r2SCAN on HSE06 geometries gives a pair made of N-site O and Al-site Zr in wurtzite aluminum nitride (charge +1, spin 1/2, about Cs symmetry, nucleus: Al with 4 N at 1.87 to 1.90 Å, 3.3 Å from the atom with the most spin) a quadrupole coupling constant C$_{Q}$(²⁷Al) of -2.07 MHz and a Voronoi spin population of the atom of 0.015 electrons.
HSE06 predicts that a pair made of Al-site Hf and an interstitial H atom in sapphire (alumina) (charge -1, spin 1/2, about C1 symmetry, nucleus: Al with 6 O at 1.83 to 1.98 Å, 3.66 Å from the atom with the most spin) has a quadrupole coupling constant C$_{Q}$(²⁷Al) of -3.19 MHz, a quadrupolar asymmetry parameter η$_{Q}$ of 0.83, a Voronoi spin population of the atom of 0.004 electrons, a site-projected net spin of s character (PAW sphere) of 0.002 electrons and a l = 1 component of the spin population in the atom's PAW sphere of 0.001 electrons.